Computed values

PBE+D3(BJ) gives a neutral In-site vacancy in zincblende InN (32-atom cell, N-rich growth conditions) (remark: doubtful: it includes the strain energy of another functional's geometry) an E_form of 6.49 eV. DFT-PBEsol predicts that a neutral interstitial H atom in alpha-Pt2Si (24-atom cell, Si-rich growth conditions) has an E_form of 1.13 eV. MACE-MPA-0 (machine-learned potential) predicts that a neutral N-site vacancy in NbZrCN (P4/mmm) (32-site supercell, all Δμ = 0 relative to the elemental phases) has an E_form of 2.76 eV. DFT-PBE predicts that a neutral C interstitial in LiCoAs (P4/nmm) (24-atom cell, from the pure elements) (remark: doubtful: it includes the strain energy of another functional's geometry) has an E_form of 2.22 eV. DFT-PBEsol predicts that a neutral O-site vacancy in cubic perovskite MoBaO3 (Pm-3m) (40-site supercell, all Δμ = 0 relative to the elemental phases) (remark: doubtful) has an E_form of 5.88 eV. DFT-PBE predicts that neutral interstitial In in GaInPAs (R3m) (28-site supercell, all Δμ = 0 relative to the elemental phases) (remark: doubtful: it includes the strain energy of another functional's geometry) has an E_form of 3.10 eV. DFT-PBE predicts that a neutral Au vacancy in MoSi2-type AlAu2 (I4/mmm) (27-atom cell, Al-rich) has an E_form of -0.03 eV. RPBE gives a neutral Y-site vacancy (site 1 of 2) in NbTaY2O8 (C2) (24-site supercell, all Δμ = 0 relative to the elemental phases) (remark: doubtful: it includes the strain energy of another functional's geometry) an E_form of 13.90 eV.